Computed values

Within our DFT code (PBEsol), Si: the Si(001) surface with 4 N and 2 H added, structure 331fc8 is found to have an energy from the start of -4.59 eV.

the niobium nickel silicide Nb3NiSi3 (space group No. 12) was studied in DFT (r2SCAN), where its volume equals 14.5 Å³ per atom.

Within DFT (r2SCAN), EuRu2P2 (space group I4/mmm) is found to have a formation energy of -1.08 eV per atom.

intermetallic Lu2MgNiCd (space group No. 99) was studied in DFT (r2SCAN), where its formation energy equals -0.30 eV per atom.

As4Bi3LuO16 (space group No. 115) was studied in DFT (r2SCAN), where its formation energy equals -1.69 eV per atom.

GdRu2SiC (space group Cmcm) was studied in DFT (r2SCAN), where its formation energy equals -0.66 eV per atom.

Within HSE06 with PBE spin-orbit shift and PBE potential alignment, AlGaAs2 on GaAs at −1.2% strain, cation first (remark: positive if it keeps its carrier in the second material) is found to have a valence band offset of 0.292 eV and a conduction band offset of 0.134 eV.

TlAsO2 (space group C2/c) was studied in r2SCAN+rVV10, where its formation energy equals -1.10 eV per atom.

Within DFT (r2SCAN), a Mo6S8Sb(11-20) slab (space group No. 148) is found to have a work function of 5.31 eV.

Al2O3: the α-Al2O3(0001) surface with 1 O and 3 H added, structure fa7f76 was studied in our DFT code (PBEsol), where its energy from the start equals -3.01 eV.

Within DFT (r2SCAN), the (10-11) surface of Pd3Te2 (space group R32) is found to have a work function of 4.72 eV.

Within DFT (r2SCAN), an AlC4Si3(100) slab (space group No. 215) is found to have a surface energy of 2.75 J/m².

Within our DFT code (r2SCAN), GaSb grown at 700 °C (anion share 0.61) with Zn at a doping level of 10^20.21 cm⁻³ is found to have a log10 of the holes per cm³ of 20.21, an acceptor level of 0.0106 eV, a log10 of the compensating charge per cm³ of 14.62 and a supersaturation of -0.439 eV.

Ga3Al2Ge3Te4 (space group Pmn21) was studied in r2SCAN+rVV10, where its density equals 4.95 g/cm³, its cohesive energy equals 3.50 eV/atom and its states at Fermi level equals 0.195 per eV per atom.

Within DFT (r2SCAN), intermetallic Co2GaSn2 (space group No. 164) (spin-paired calculation) is found to have a formation energy of 0.03 eV per atom.

CuGaSe2, doped with 10^19 cm⁻³ P, grown at 850 °C with anion share 0.1 and copper share 1 and 10^0 bar of hydrogen was studied in VASP (PBEsol), where its acceptor level equals 0.0408 eV and its supersaturation equals -0.258 eV.

Al2LiN4P (space group No. 121) was studied in hybrid DFT (HSE06), where its computed least direct gap equals 5.12 eV.

Within VASP (PBE+U), the Li–O complex in 30-nm-thick Ga20In16N36 is found to have a barrier to electron capture of 0.139 eV and a log10 of the SRH lifetime of -7.78 s.

Within DFT (r2SCAN), the cesium yttrium fluoride Cs3YF6 (space group No. 225) is found to have a computed band gap of 6.69 eV.

When AlN (P63mc) is measured, the cohesive energy is 266.96 kcal/mol (enthalpy of atomisation at 298.15 K). When AlN (wurtzite, P63mc) is measured, the density is 3.3 g/cm³ (298 K). rock-salt AlN was studied in r2SCAN+rVV10, where its density equals 4.15 g/cm³, its energy above competing phases equals 147 meV/atom and its cohesive energy equals 5.80 eV/atom.

Within r2SCAN+rVV10, against HSE06's band edges, an interstitial H atom (H_i) in SiTe6Zn4 (space group No. 113) is found to have a defect's donor level, below the conduction-band bottom of 1.03 eV, a defect's acceptor level, above the valence-band top of 0.95 eV and a defect's deepest level, from the nearer band edge of 0.95 eV.

the strontium manganese iridium silicide Sr2MnIrSi2 (space group No. 115) was studied in DFT (r2SCAN), where its formation energy equals -0.61 eV per atom.

Within DFT (r2SCAN), intermetallic Mo2CuAl5 (space group No. 115) is found to have a net magnetic moment of 0.00 μB per atom.

Within r2SCAN+rVV10, the thallium silver telluride TlAgTe (space group No. 62) is found to have a net magnetic moment of 0.00 μB per atom.

BN2NbSc2 (space group No. 63) was studied in the learned potential PET-MAD, at its own relaxed structure and not DFT's, where its volume in a learned potential, at its own relaxed structure equals 11.44 Å³ per atom, its formation energy in a learned potential, at its own relaxed structures equals -1.694 eV per atom and its energy above rivals in a learned potential, at its own relaxed structures equals 64 meV per atom.

Heusler Pd2SbY (compare: mixture) was studied in DFT (PBEsol), where its volume in PBEsol equals 18.90 Å³ per atom and its formation energy in PBEsol equals -0.877 eV per atom.

Within our DFT code (PBEsol), HfO2: polar orthorhombic HfO2 with 2 Si and 2 H added, and 2 Hf removed, structure 58a71e is found to have an energy from the start of -2.48 eV.

AsO5V (space group No. 85) was studied in DFT (r2SCAN), where its formation energy equals -1.86 eV per atom.

an isolated Tl atom in bulk Ag subjected to −1.3 GPa at 395 °C was studied in DFT (PBEsol) (remark: positive pressure is hydrostatic tension), where its solute-vacancy binding energy equals 0.174 eV and its exchange barrier equals 0.371 eV.

The (10-14) facet of magnesium platinum telluride Mg2PtTe (space group No. 166) was studied in r2SCAN+rVV10 (remark: perhaps lowered by a distortion), where its surface energy equals 0.23 J/m².

carbon-doped GaP with a dopant concentration of 10^15.6 cm⁻³, annealed at 475 °C after growth at 1000 °C, an anion share of 0.5 and a hydrogen pressure of 10^−1 bar was studied in our DFT code (r2SCAN), where its log10 of the holes per cm³ equals 15.60 and its supersaturation equals 0.187 eV.

LaYAl2O6 (space group Imm2) was studied in DFT (r2SCAN), where its net magnetic moment equals 0.00 μB per atom.